First-principles data

Q: What does DFT-r2SCAN give for Sc5Rh [No. 12]?
A: The mean atomic volume is 22 A^3/atom.

Q: What does DFT-r2SCAN give for Co3Sn7 [No. 229]?
A: The real part of the dielectric constant at a wavelength of 633 nm is 7.6 and the imaginary dielectric function ε_2(633 nm) is 33.

Q: What does DFT-r2SCAN give for ScHfAg [C2/m]?
A: The plasma energy is 2.60 eV, the root-mean-square Fermi velocity is 2.69 ×10⁵ m/s, the ρ_0 × λ is 21.6 ×10⁻¹⁶ Ω m², the smallest principal plasma frequency is 2.28 eV, the highest plasma frequency ω_p in any direction is 2.78 eV and the resistivity–mean free path product along the best axis is 19.0 ×10⁻¹⁶ Ω m².

Task: estimate the r2SCAN+rVV10 result for C2H3AgN6O2 [P21/c].
Answer: conduction-band effective mass 3.30 m_e

Task: estimate the r2SCAN shifted to the HSE06 gap result for CsYbP2O7 [P21/c].
Answer: index of refraction at 26° to the a-axis for a wavelength of 589 nm 1.53, real part of the refractive index for E ∥ b at 589 nm 1.54 and refractive index n for 589 nm light polarised at 40° to the c axis 1.54

Q: What does DFT-r2SCAN give for Sc3NiAl3Si2 [No. 189]?
A: The modulus of rigidity is 85.5 GPa, the Young modulus is 205 GPa, the lateral contraction ratio ν is 0.20, the calculated density is 3.71 g/cc, the bulk modulus is 114 GPa and the universal elastic anisotropy index is 0.23.

Task: estimate the r2SCAN with spin–orbit coupling result for Fe9ZnGe2 [No. 139].
Answer: magnetocrystalline anisotropy constant 1.56 MJ/m³, magnetocrystalline anisotropy energy 0.16 meV per magnetic atom, anisotropy field 2.1 T, magnetic hardness parameter 0.76, theoretical (BH)_max 674 kJ/m³ and spin part of the magnetisation 1.84 T

Task: estimate the DFT-r2SCAN result for FeNi3 [No. 47].
Answer: spectral extent of optical hyperbolicity 0.00 eV and mean interband ε″ (800–2500 nm) 28

Task: estimate the DFT-r2SCAN result for Am6ZrO12 [No. 148].
Answer: heat of formation -3.3 eV per atom

Task: estimate the DFT-r2SCAN result for CrRh4Ir [No. 65].
Answer: avg. Bader vol. (Cr) 9.1 Å^3, avg. Bader vol. (Rh) 14.2 Å^3 and avg. Bader vol. (Ir) 16.1 Å^3

Q: What does DFT-r2SCAN give for BaPd2Zn9 [I41/amd]?
A: The R(450 nm) is 59 %, the R(550 nm) is 66 %, the R(633 nm) is 69 % and the R(650 nm) is 70 %.

Q: What does DFT-r2SCAN give for La2Pd2In [Immm]?
A: The magnitude of C_Q(Pd) is 246 MHz, the position of the highest-frequency peak in the palladium NQR spectrum is 73.7 MHz, the EFG V_zz (In) is 2.27 ×10²¹ V/m², the asymmetry parameter η of the In EFG tensor is 0.32, the magnitude of C_Q(In) is 42.4 MHz and the position of the highest-frequency peak in the indium NQR spectrum is 7.00 MHz.